Calculated properties

With r2SCAN+rVV10, we obtain for CsCuS₆ (#2) a Cs 5p electron count per atom (filled states) of 6.0, an occupied Cs 5p band center relative to the valence band maximum of -8.79 eV, a Cu 3d electron count per atom (filled states) of 9.7, an occupied Cu 3d band center relative to the valence band maximum of -2.17 eV, a S 3p electron count per atom (filled states) of 4.3 and an occupied S 3p band center relative to the valence band maximum of -4.35 eV.
With DFT-r2SCAN, we obtain for SrCuGaAl (#160) an Al 3p electron count per atom (filled states) of 2.6 and an Al 3p-band center vs. EF (occupied states) of -2.84 eV.
Calculations on C₁₁H₁₂ClNO₄S (#2) with r2SCAN+rVV10 yield a C 2p electron count per atom (filled states) of 2.7, an occupied C 2p band center relative to the valence band maximum of -5.68 eV, a H 1s electron count per atom (filled states) of 0.6, an occupied H 1s band center relative to the valence band maximum of -5.90 eV, an O 2p electron count per atom (filled states) of 4.5 and an occupied O 2p band center relative to the valence band maximum of -4.58 eV.
Calculations on Sr₇Au₅ (#12) with DFT-r2SCAN yield an Au 5d electron count per atom (filled states) of 9.9 and an Au 5d-band center vs. EF (occupied states) of -4.70 eV.